According to HSE06 ΔSCF on r2SCAN geometries, an O atom (of a hydroxyl; neighbours Zn at 2.03 Å (which has 4 O), In at 2.16 Å (5 O); H at 1.018 Å; 1.02 Å from the defect) at interstitial H (charge -1; as a hydroxyl; nearest metals Zn at 2.3 Å, In at 2.6 Å, In at 2.8 Å, Zn at 2.9 Å and In at 2.9 Å) in a-InGaZnO (In:Ga:Zn = 5:1:6) (remark: a learned potential made the glass; it may ionize in a larger cell; metals trap two of the electrons, and in HSE06 such forms are almost never as stable as charge +1; without the cell's charged background, about 0.2 eV higher per unit of positive charge) has a ΔBE(O 1s) relative to the O mean in the defect-free film of 0.82 eV.
According to r2SCAN, P substituting for Si at the Σ5 (310)[001] symmetric tilt grain boundary in fluorite NiSi2 (substituting for Si 1.1 Å from the boundary plane, one solute atom per 0.92 nm²) (remark: not checked against measurements) has an E_seg relative to a substitutional site in bulk NiSi₂ (negative if bound) of -0.51 eV.
At the r2SCAN level, an O atom (bonded to 2 In and 2 Zn; 2.59 Å from the defect) at an O vacancy holding two H (charge 0; as two H on metals; the missing O was bonded to 3 In and 1 Zn; nearest metals In at 2.1 Å, Zn at 2.3 Å, In at 2.5 Å, In at 2.6 Å and Zn at 3.4 Å) in amorphous In-Ga-Zn oxide (In:Ga:Zn = 1:1:2) (remark: not checked against measurements; a learned potential made the glass; includes a lasting rearrangement of the glass; with the core hole its sign may differ) shows an O 1s binding energy shift in the initial-state approximation, relative to the O mean in the pristine film of 0.34 eV and a change in the atom's initial-state O 1s binding energy on introducing the defect of -0.06 eV.
At the PBEsol on rescaled r2SCAN geometries level, a free-standing 1.91 nm thick (100) film of TiN (space group Fm-3m) (9 atomic layers, 300 K, current along [001]) (remark: not checked against measurements) shows a ballistic conductance per unit width G/W of 27.0 G₀/nm, an area-normalized ballistic conductance of 1.11 ×10¹⁵ S/m², a Sharvin conductance per unit area relative to the bulk value of 0.975 and a relative conductivity σ/σ_bulk (constant-τ approximation, same τ for both) of 0.914.
According to B3LYP-D4/C-PCM, hydrolysis of the Si–N bond in the silicon nitride cluster model Si(NH₂)₃-NH₂ by water in aqueous solution (microsolvated by 3 additional waters, in pure water, associative channel) (remark: this method missed its lab check; ωB97M-V's Si-N barriers are far below those from measured etch rates) has a free energy difference at 25 °C between the two points that fix the ωB97M-V barrier (upper minus lower) of 72.3 kJ/mol.
At the transition-state theory on HSE06-D3(BJ)//r2SCAN+rVV10 level, dimethylbis(methylcyclopentadienyl)hafnium adsorbed on a full inhibitor layer of (dimethylamino)trimethylsilane (bound by SiMe3(NMe2) + H* → SiC3H9* + C2H7N; 2.5 per nm²), less one molecule per cell, on amorphous HfO₂ with 6.7×10¹⁴ OH/cm² (surface cell area 1.19 nm², p = 10 Pa) (remark: not checked against measurements; one patch of a glass that a learned potential made; with estimated vibrations) shows a log10 of the equilibrium fractional coverage of the molecular (non-dissociated) precursor state at 250 °C, ignoring its reactions of -2.9.
According to LDA, wurtzite Al0.75Sc0.25N with Ga on 16.7% of the cation sites ((0001) film at -3% biaxial strain, one quasi-random Al28Sc12Ga8N48 cell, uniform polarization reversal through the layered hexagonal structure) (remark: not checked against measurements) has a ferroelectric switching barrier of 545.1 meV per formula unit and a total energy change on polarization reversal with the dopant configuration frozen of 4.0 meV per formula unit.
At the rev-vdW-DF2//r2SCAN+rVV10 level, the reaction SiH2* → SiH* + H* (decomposition of an adsorbed fragment; the group's H moves to a surface Si atom that is bonded to its site) bridging neighbouring atoms of two dimers in one row (Si and Si) on otherwise clean Si(001)-2×1 under +1.5% in-plane strain (2.44 nm² surface cell) (remark: r2SCAN+rVV10 missed its lab check on barriers; a bare dimer is flat rather than buckled in some state; a state with two lone dangling bonds may have a lower, spin-polarized form; its electronic state is in doubt; on this stretched face a flat dimer may be lower) shows a forward activation energy of 0.76 eV and a reverse activation energy of 0.62 eV.
According to transition-state theory on rev-vdW-DF2//r2SCAN+rVV10, the reaction Si(OH)(OtBu)3 → Si(OH)(OtBu)2* + OtBu* (Si(OH)(OtBu)3 = tris(tert-butoxy)(hydroxy)silane) on bare (110) face of tungsten (surface cell area 1.13 nm², p = 10 Pa) (remark: this method missed its lab check on sticking probabilities; crowded by its periodic images; the adsorbed molecule has a nearly broken bond; with estimated vibrations) has a lg(r_net / s⁻¹) per site, competing pathways excluded, T = 150 °C of 4.2, a lg(r_net / s⁻¹) per site, competing pathways excluded, T = 250 °C of 4.2, a lg(r_net / s⁻¹) per site, competing pathways excluded, T = 350 °C of 4.1 and a lg(r_net / s⁻¹) per site, competing pathways excluded, T = 450 °C of 3.2.
At the HSE06 ΔSCF on r2SCAN+rVV10 geometries level, a surface O atom (bonded to Ga, and to W of the adsorbate; 0.6 Å below the adsorbate-free surface's top heavy atom) beside the adsorbed product of the step O-WF5* + H2O → O-WF4(OH)* + HF (earlier: WF6 binds at O-H and loses F as HF) on a-InGaZnO₄ with OH coverage of 6.9 nm⁻² (surface coverage 0.86 nm⁻²) (remark: its lab check passed, but had no case like this; one small patch, and a learned potential made the glass; the surface is metastable, as it has a lower form; the product may have lower forms) shows a binding energy Eb of the oxygen 1s level with respect to the vacuum level of the surface without adsorbates (calibrated to one measured line) of 536.63 eV and a ΔEB(O 1s) relative to the substrate line of 2.10 eV.
According to ωB97M-V//ωB97X-D3(BJ), the unimolecular decomposition of RuO₂I₂(g) to RuO₂I(g) and I(g) (remark: not checked against measurements) has a 0 K bond dissociation energy of 1.41 eV.
According to optB88-vdW//r2SCAN+rVV10, the reaction [C2H3O2]* + Ru(chd)(CO)3 → [C2H3O2]Ru(chd)(CO)2* + CO (Ru(chd)(CO)3 = tricarbonyl(1,3-cyclohexadiene)ruthenium) at a full inhibitor layer of acetic acid (bound by AcOH + OH* → C2H3O2* + H2O; 0.7 per nm²) on amorphous SiO₂ with a methylated surface, used as a model of SiOCH, having 2.8 Si-CH₃ and 1.4 OH per square nanometer (1.45 nm² supercell) (remark: not checked against measurements; one patch of a glass that a learned potential made; the slab may have a lower form) has an energy change of reaction from isolated reactants to adsorbed products of 0.78 eV and an energy of the separated products relative to the separated reactants of 0.94 eV.